Computed values

When RbNaPtS$_2$ (space group Cmc2$_1$, #36) is calculated with HSE06 hybrid DFT, the theoretical lowest direct bandgap is 2.93 eV, the theoretical E$_g$^SOC is 2.28 eV and the theoretical direct band gap with SOC is 2.86 eV.
We ran HSE06 hybrid DFT on K$_2$Th(AsO$_4$)$_2$ (space group P2$_1$/c, #14) and found that its theoretical lowest direct bandgap is 6.20 eV, its theoretical E$_g$^SOC is 6.13 eV and its theoretical direct band gap with SOC is 6.13 eV.
We ran HSE06 hybrid DFT on C$_{11}$H$_{12}$NO$_5$P (space group P2$_1$, #4) and found that its theoretical lowest direct bandgap is 4.60 eV and its theoretical E$_g$^SOC is 4.50 eV.
We ran HSE06 hybrid DFT on Na$_4$Al$_3$Si$_3$O$_{12}$I (space group P$\bar{4}$3n, #218) and found that its theoretical lowest direct bandgap is 5.47 eV, its theoretical E$_g$^SOC is 5.18 eV and its theoretical direct band gap with SOC is 5.18 eV.